Computed values

- α-quartz SiO2, F_O–B_Si center, charge -1, spin 1/2, about C1 symmetry, nucleus: O with 2 Si at 1.59 to 1.65 Å, 1.65 Å from the atom with the most spin: PBEsol on HSE06 geometries (remark: this charge is never the stable one) isotropic hyperfine interaction with the oxygen-17 nucleus -126 MHz, ¹⁷O anisotropic hfi parameter (A∥ − a)/2 -11.6 MHz, oxygen-17 quadrupole coupling constant (QCC) -4.91 MHz, integrated spin magnetization in the atom's Voronoi volume 0.091 electrons